{"formula": "Nb5Se4", "sg": "I4/m", "case": "Ce substituting for Nb (12-fold site), 1 in 15", "xc": "DFT-PBEsol", "lattice constant a [Å]": 9.913, "lattice constant c [Å]": 3.422, "mean distance from the doped site to its 12 nearest neighbours [Å]": 2.917, "change in volume per atom [%]": 1.688}
{"formula": "diamond-cubic Ge", "case": "point defect Mo_Ge, 1 out of 54", "xc": "DFT (LDA)", "net spin moment of the cell [μB]": 1.965, "largest spin moment on one atom [μB]": 1.439}
{"formula": "Mg2Pd4Sn3", "case": "(001) film, about 9 Å thick ({0001} on the underlying hexagonal axes), with Si for the outermost Sn", "xc": "DFT-HSE06", "density of states within about 0.2 eV of the Fermi level [states/eV per atom]": 0.306}
{"formula": "titanium tantalum silicide (Ti3Ta3Si4)", "sg": "#5", "case": "neutral point defect Ti_Ta (6-fold site), 30-atom supercell, referenced to the pure elements", "xc": "DFT-HSE06", "remark": "doubtful: it includes the strain energy of another functional's geometry", "formation energy [eV]": -0.20}
{"formula": "(010) CFe2Ge2ScY surface", "sg": "#8", "case": "film thickness 5.8 Å", "xc": "PBEsol+DMFT", "calculated band gap [eV]": 0.00}
{"formula": "Hf5In3", "sg": "P4/mmm", "case": "(110) surface, 10.9 Å film", "xc": "DFT-HSE06", "density of states within about 0.2 eV of the Fermi level [states/eV per atom]": 0.729}
{"formula": "Al2Ga4N5P", "sg": "#146", "case": "point defect As_N (site 3 of 3), 1 out of 10", "xc": "MACE-MPA-0 (machine-learned potential)", "substitution energy [eV]": 2.07}
{"formula": "(100) intermetallic YScSn surface", "sg": "#129", "case": "film thickness 10.9 Å", "xc": "DFT-PBEsol", "work function [eV]": 3.44}
{"formula": "As2SSe2", "sg": "#12", "case": "point defect Si_As (6-fold site), 1 out of 12", "xc": "MACE-MPA-0+D3(BJ) (machine-learned potential)", "substitution energy [eV]": -0.70}
{"formula": "(11-20) intermetallic AuInSn2 surface", "sg": "#160", "case": "film thickness 6.5 Å", "xc": "DFT-PBEsol", "remark": "doubtful", "density of states within about 0.2 eV of the Fermi level [states/eV per atom]": 0.260}
{"formula": "CuZnBi", "case": "Sn substituting for Bi in a sheet, 1 in 8", "xc": "DFT-PBEsol", "remark": "doubtful", "work function [eV]": 3.97}
{"formula": "Ni3Sn4", "sg": "R-3m", "case": "neutral Sn vacancy (10-fold site), 28-atom cell, Sn-rich", "xc": "DFT-PBEsol", "formation energy [eV]": 1.66}
{"formula": "ordered Si0.5Sn0.5", "sg": "#119", "xc": "rVV10", "density of states within about 0.4 eV of the Fermi level [states/eV per atom]": 0.104}
{"formula": "rubidium potassium cobalt hydride (Rb2KCoH6)", "sg": "#225", "case": "point defect Cs_Rb, 1 out of 8", "xc": "SCAN", "remark": "doubtful: it includes the strain energy of another functional's geometry", "substitution energy [eV]": 0.12}
{"formula": "(010) Cd3Se2Te surface", "sg": "#9", "case": "film thickness 11.4 Å", "xc": "mTASK", "electron affinity [eV]": 3.22}
{"formula": "(100) intermetallic TaRhNiCu surface", "sg": "#119", "case": "film thickness 5.7 Å", "xc": "WC", "remark": "doubtful: it includes the strain energy of another functional's geometry", "surface energy [J/m2]": 3.04}